Computed values

Formula  Case  Method  Remark  Intensity-weighted band center in the harmonic approximation [1/cm]
amorphous SiO2 with 4.1 OH/nm²  band of the antisymmetric deformation of CH3 bonded to C (3 modes per cell) at the reacting site before the step O-H* + (O)2Hf(NEtMe)2* → (O)3Hf(NEtMe)* + HNEtMe (earlier: Hf(NEtMe)4 binds at O-H and loses NEtMe as HNEtMe, then the grafted group loses NEtMe as HNEtMe to another O-H), 1.5 nm² supercell  rev-vdW-DF2  such values missed their lab check in r2SCAN+rVV10; one small patch, and a learned potential made the glass  1442